Computed values

DFT-LDA run on In₂Sr (P6/mmm) (remark: doubtful: it relaxed to a cell whose proportions differ from the given one's by over 8%) finished: Debye characteristic temperature from elastic data = 220.1 K
GGA-PBE run on ordered Si₀.₅Ge₀.₅O₂ (Cmmm) finished: Debye characteristic temperature from elastic data = 880.7 K
GGA-PBEsol run on AlInMgO₄ (R3m) finished: Debye characteristic temperature from elastic data = 552.8 K
GGA-PBEsol run on Mg₃Cd₃SSe₅ (P3m1) finished: Debye characteristic temperature from elastic data = 207.9 K
r²SCAN run on ordered InP₀.₅As₀.₅ (P3m1) finished: Debye characteristic temperature from elastic data = 273.6 K
MACE-MPA-0+D3(BJ) (machine-learned potential) run on In4P3As (Amm2) finished: Debye characteristic temperature from elastic data = 257.1 K
DFT-LDA run on L12 FeNi₃ (Pm-3m) finished: Debye characteristic temperature from elastic data = 535.7 K [measured: FeNi3 (phase not stated): Debye temperature 400 K (calorimetric, approximate value, specific heat)]
PBE+D3(BJ) run on GaInAsSb (R3m) finished: Debye characteristic temperature from elastic data = 221.0 K